[PET-MAD-S 1.6 (machine-learned potential)] K4Na2AsBi (P-6m2): lowest q = 0 optical phonon frequency ν_opt (minus sign if imaginary) = 43.73 1/cm
[HSEsol] Sr4PBiS (I4mm), at 1 GPa: computed band gap = 1.04 eV
[vdW-DF3-opt2] K2SeCl4I2 (I4/mmm): volume per atom = 30.7 Å³/atom
[DFT (PBEsol)] PdGaBr6 (P-1): ΔEf = -0.56 eV atom⁻¹